Crystal  Space group  Functional  ΔHf [eV per atom]
OsPtBe₂  Fm3̄m, cubic  GGA-PBE  -0.34